First-principles data

With DFT-r2SCAN, we obtain for HfFeGe (P-62m) a ΔHf of -0.5 eV/atom. Calculations on Pd₆Ag₂P (Fm-3m) with DFT-r2SCAN yield a ΔHf of -0.3 eV/atom. Calculations on Sr₅CaO₆ (C2/m) with DFT-r2SCAN yield a ΔHf of -3.0 eV/atom. Calculations on BaSrHfZrO6 (F-43m) with DFT-r2SCAN yield a ΔHf of -3.6 eV/atom. With DFT-r2SCAN, we obtain for zirconium orthogermanate (ZrGeO₄) (I4₁/amd) a ΔHf of -2.8 eV/atom. Calculations on Y3C2 (P-3m1) with optB86b-vdW yield a ΔHf of -0.4 eV/atom. With r2SCAN+rVV10, we obtain for chalcopyrite magnesium germanium diarsenide a ΔHf of -0.3 eV/atom. Calculations on TaNbB3 (Cmcm) with DFT-r2SCAN yield a ΔHf of -0.8 eV/atom. Calculations on Ti₂CuAl₅ (Pbam) with DFT-r2SCAN yield a ΔHf of -0.5 eV/atom. With DFT-r2SCAN, we obtain for K₂SrP₄O₁₂ (I-4) a ΔHf of -2.6 eV/atom. With DFT-r2SCAN, we obtain for ThCoSn (P-62m) a ΔHf of -0.4 eV/atom. Calculations on Fe₂TiSi (Fm-3m) with DFT-r2SCAN yield a ΔHf of -0.5 eV/atom. With DFT-r2SCAN, we obtain for Hf₅O₂N₅ (C2/m) a ΔHf of -2.4 eV/atom. With optB86b-vdW, we obtain for caustic potash (KOH) (P2₁/c) a ΔHf of -1.4 eV/atom. In experiments on KOH (P21/m), the formation enthalpy is -102.02 kcal/mol (291 K). With HSEsol, we obtain for ZnSnSbP (Cc) a ΔHf of -0.1 eV/atom. Calculations on TaAl2 (Immm) with DFT-r2SCAN yield a ΔHf of -0.1 eV/atom. With HSEsol, we obtain for InGeTe (R-3m) a ΔHf of -0.2 eV/atom. Calculations on Sr4As2O (I4/mmm) with r2SCAN+rVV10 yield a ΔHf of -1.9 eV/atom. With DFT-r2SCAN, we obtain for ZrTa₃N₄ (Pm-3m) a ΔHf of -1.2 eV/atom. With r2SCAN+U, we obtain for barium monoferrite (BaFe₂O₄) (Cmc2₁) a ΔHf of -2.2 eV/atom. Calculations on Mg₂MnPd₆ (P4₂/mnm) with DFT-r2SCAN yield a ΔHf of -0.5 eV/atom. With DFT-r2SCAN, we obtain for ilmenite-type ZnGeO3 (R-3) a ΔHf of -1.8 eV/atom. Calculations on SrZnB2O5 (C2) with DFT-r2SCAN yield a ΔHf of -2.6 eV/atom. Calculations on anti-bixbyite trimagnesium diarsenide with DFT-r2SCAN yield a ΔHf of -0.8 eV/atom. Experimentally, it has a formation enthalpy of -421 kJ/mol, or -0.873 eV/atom (cubic).